Calculated properties

According to PBE0-D3(BJ) on a saddle from the learned potential OrbMol-v2, the gas-phase protolysis MoH2Cl3 + H2 → MoH3Cl2 + HCl (remark: not checked against measurements; DFT didn't confirm this saddle) has an electronic energy of the doublet transition state relative to the separated reactants of 93.3 kJ mol⁻¹.
According to ωB97M-V on a saddle from the learned potential OrbMol-v2, the gas-phase ligand-exchange reaction TiF4 + Ga(CH3)3 → Ti(CH3)F3 + Ga(CH3)2F (remark: not checked against measurements; DFT didn't confirm this saddle) has a saddle-point electronic energy relative to the reactant asymptote on the singlet PES (step 2 of 2) of -4.2 kJ mol⁻¹.
According to PW6B95-D3(BJ) on a saddle from the learned potential OrbMol-v2, the gas-phase reaction WF6 + Si(OH)3(Si(OH)3) → W(Si(OH)3)F5 + SiF(OH)3 (second reactant: a molecular model of an oxygen vacancy, which is an Si-Si bond; surface modeled: silica) (remark: not checked against measurements; DFT didn't confirm this saddle) has a saddle-point electronic energy on the singlet PES relative to the reactant asymptote of 96.3 kJ mol⁻¹.
According to r2SCAN-D4 on a saddle from the learned potential OrbMol-v2, the gas-phase ligand-exchange reaction Ti(CH3)Cl3 + AlI3 → TiCl3I + Al(CH3)I2 (remark: not checked against measurements; DFT didn't confirm this saddle) has a saddle-point electronic energy on the singlet PES relative to the reactant asymptote of 13.4 kJ mol⁻¹.